{"formula": "reaction SiN(CH3)2* → N(CH3)2* + Si* on Mo/Si-terminated tetragonal MoSi2(110)", "xc": "harmonic transition-state theory on rev-vdW-DF2", "remark": "this method missed its lab check on barriers", "log₁₀ of the forward rate constant kf (s⁻¹) at 200 °C": 7.3, "log₁₀ of the forward rate constant kf (s⁻¹) at 300 °C": 8.4, "log₁₀ of the forward rate constant kf (s⁻¹) at 400 °C": 9.1, "log10 of the reverse reaction rate per site in s⁻¹ at unit coverages and 300 °C": 6.8}
{"formula": "reaction W((CH3)3CN)2(N(CH3)2)2* → W((CH3)3CN)2(CH3NCH2)(N(CH3)2)* + H* on Si-terminated tetragonal WSi2(112)", "xc": "r²SCAN+rVV10//rev-vdW-DF2", "remark": "this method puts whole depositions too far uphill", "reaction energy with each species adsorbed separately [eV]": -0.12}
{"formula": "2×1-reconstructed Si(001) with rebonded SB steps and no spectator adsorbates", "case": "reaction Br* + H* → HBr(g) (recombinative desorption) at the two atoms of the upper terrace's last dimer (Ge-Br and Ge-H), 4.73 nm² cell", "xc": "rev-vdW-DF2//r²SCAN+rVV10", "remark": "r2SCAN+rVV10 missed its lab check on barriers; a structure isn't fully relaxed; no saddle was found; the steps were kept buckled, though a level form with spins is lower in some methods", "energy barrier [eV]": 1.78}
{"formula": "Mo/o-ZrO2/Mo stack in short circuit ((001)-oriented Pca2_1 film, (110)-oriented metal)", "case": "8 cation planes thick, bcc Mo strained to fit the film, abrupt single-domain model, polarization counted from cubic fluorite, with 1/2 N added for each outermost cation at its top interface, polarized toward the top interface", "xc": "PBEsol on r²SCAN+rVV10 geometries", "remark": "not checked against measurements", "ΔΦBn (top interface, vs. stoichiometric interface) [eV]": -0.47}